Computed values

Task: estimate the transition-state theory on PBE0-D3(BJ) with Lindemann falloff result for the gas-phase reaction Al(CH3CH2CH2CH2)(CH3)2 → Al(C2H5)(CH3)2 + C2H4 (remark: the same calculation in ωB97M-V missed its lab check on main-group rates).
Answer: log10 of the rate coefficient in s⁻¹ at 300 °C with N2 as bath gas at 100 Pa -1.7

Task: estimate the transition-state theory on ωB97M(2)//PBE0-D3(BJ) with Lindemann falloff result for the gas-phase reaction SiH2F2 → SiHF + HF (remark: the same calculation in ωB97M-V missed its lab check on main-group rates).
Answer: log10 of the rate coefficient in s⁻¹ at 300 °C with N2 as bath gas at 100 Pa -20.4

Q: What does transition-state theory on ωB97M-V//PBE0-D3(BJ) with Lindemann falloff give for the gas-phase reaction CH3C(CH2)OH → CH2CCH2 + H2O (remark: this method missed its lab check on main-group rates)?
A: The log10 of the rate coefficient in s⁻¹ at 300 °C with N2 as bath gas at 100 Pa is -16.3.

Q: What does transition-state theory on r²SCAN-D4//PBE0-D3(BJ) with Lindemann falloff give for the gas-phase reaction Al(acac)(CH3)2 → Al(CH3C(O)CHC(CH2)O)(CH3) + CH4 (acac: acetylacetonate) (remark: the same calculation in ωB97M-V missed its lab check on main-group rates)?
A: The log10 of the rate coefficient in s⁻¹ at 300 °C with N2 as bath gas at 100 Pa is -6.7.

Q: What does r²SCAN+rVV10 + harmonic transition-state theory on rescaled rev-vdW-DF2 geometries and vibrations give for outward diffusion of N at the Mo(110) surface (the most weakly bound atom of an adsorbed layer of 10.7 N atoms/nm² (6 per cell), with the others left on the surface, from its most stable site up to 2.15 Å deep to that on the surface) (remark: not checked against measurements; the saddle leads to a state with another adatom moved)?
A: The log₁₀ k (T = 200 °C, k in s⁻¹) is -5.2, the log₁₀ k (T = 300 °C, k in s⁻¹) is -2.0 and the log₁₀ k (T = 400 °C, k in s⁻¹) is 0.2.

Q: What does transition-state theory on r²SCAN+rVV10 give for the reaction Si-C + H2 → Si-H + H-C of one molecule with one Si-C bond in OSG (SiCOH) with a Si-CH2-Si to Si-O-Si ratio of 1:3 (Si32C16O48H32 cell) (attack on Si bonded to 1 O and 3 C, cleaving one 1.88 Å bond to C that carries 2 H and 2 Si, at 107°, 108° and 117° to that bond, site chosen for low TS energy) (remark: not checked against measurements; the glass is a bond-switching model; other bonds change too; may be several orders of magnitude too high; no tunnelling or back reaction)?
A: The intrinsic rate constant at 25 °C with the molecule in place at the bond (log10 of the value in s⁻¹) is -32.2 and the log10(r/s⁻¹) for the per-bond rate r at 25 °C and an equilibrium gas pressure of 1 bar is -38.5.

Task: estimate the transition-state theory on r²SCAN+rVV10 result for the reaction Si-N + NH3 → Si-NH2 + H-N of one molecule with one Si-N bond in Hf2Si2O5N2 in the amorphous state (one typical site, r(Si–N) = 1.69 Å, CN of attacked Si = 2 O + 2 N, CN of leaving N = 3 Si, θ(Si–N–Si) = 120°, 151° from the reacting bond) (remark: not checked against measurements; a learned potential made the glass; other bonds change too; may be several orders of magnitude too high; the search is unsure in glasses with a metal; includes the molecule's move from another atom, where it may react more easily; the attacked bond doesn't fully break; no tunnelling or back reaction).
Answer: intrinsic rate constant at 25 °C with the molecule in place at the bond (log10 of the value in s⁻¹) -51.4

Task: estimate the transition-state theory on ωB97M(2)//PBE0-D3(BJ) with Lindemann falloff result for the gas-phase reaction AlH2(CH3) → Al(CH3) + H2 (remark: the same calculation in ωB97M-V missed its lab check on main-group rates).
Answer: log10 of the rate coefficient in s⁻¹ at 300 °C with N2 as bath gas at 100 Pa -14.2

Q: What does BEEF-vdW + harmonic transition-state theory on rescaled rev-vdW-DF2 geometries and vibrations give for N diffusion toward the bulk at the tetragonal MoSi2(112) surface with Si termination (initial state: most stable surface site, final state: most stable subsurface site down to 2.15 Å, moving atom: the most weakly adsorbed of 4 N per cell (4.8 nm⁻²), others remain adsorbed) (remark: not checked against measurements)?
A: The log₁₀ k (T = 200 °C, k in s⁻¹) is -8.3, the log₁₀ k (T = 300 °C, k in s⁻¹) is -4.6 and the log₁₀ k (T = 400 °C, k in s⁻¹) is -1.9.

Q: What does BEEF-vdW + harmonic transition-state theory on rescaled rev-vdW-DF2 geometries and vibrations give for O migration toward the interior of θ-CuAl2 at its Al-terminated (001) surface (1.4 O atoms/nm², from the lowest-energy site within 2.15 Å below the surface to the lowest-energy site at a depth of 2.15–5 Å) (remark: not checked against measurements)?
A: The log₁₀ k (T = 200 °C, k in s⁻¹) is 1.6, the log₁₀ k (T = 300 °C, k in s⁻¹) is 3.6 and the log₁₀ k (T = 400 °C, k in s⁻¹) is 5.0.

Q: What does r²SCAN+rVV10 + harmonic transition-state theory on rescaled rev-vdW-DF2 geometries and vibrations give for inward H diffusion at Cu(111) (the most weakly bound atom of an adsorbed layer of 15.8 H atoms/nm² (8 per cell), with the others left on the surface, from its most stable site on the surface to that up to 2.15 Å deep, no tunneling) (remark: not checked against measurements)?
A: The log₁₀ k (T = 200 °C, k in s⁻¹) is 7.3, the log₁₀ k (T = 300 °C, k in s⁻¹) is 8.3 and the log₁₀ k (T = 400 °C, k in s⁻¹) is 9.1.

Q: What does RPBE + harmonic transition-state theory on rescaled rev-vdW-DF2 geometries and vibrations give for outward diffusion of C at the Ru/Si-terminated CsCl-type RuSi(110) surface (areal density 1.4 C atoms/nm², from the strongest binding site no more than 2.15 Å below the surface to the strongest one on it) (remark: not checked against measurements)?
A: The log₁₀ k (T = 200 °C, k in s⁻¹) is 11.4, the log₁₀ k (T = 300 °C, k in s⁻¹) is 11.7 and the log₁₀ k (T = 400 °C, k in s⁻¹) is 11.9.